Simulation summary

Compound, Symmetry, Functional, Shear modulus G [GPa], E-modulus [GPa], Poisson coefficient, Mass per unit volume [g/cc], Bulk modulus −V(∂P/∂V) [GPa], Universal anisotropy index (5G_V/GR + KV/KR − 6)
PbThI6, P-31c, r2SCAN+rVV10, 8.5, 22.1, 0.30, 5.62, 18.2, 0.48
C10H18MnN2O8, P2_1/c, r2SCAN+rVV10, 8.9, 22.9, 0.29, 1.60, 17.3, 0.84
ordered Cd0.5Zn0.5O, P-4m2, DFT (r2SCAN), 25.1, 70.7, 0.41, 6.28, 126, 1.9
Sr2NbMoO6, P2_1/c, r2SCAN+U, 81.6, 211, 0.29, 5.83, 169, 0.20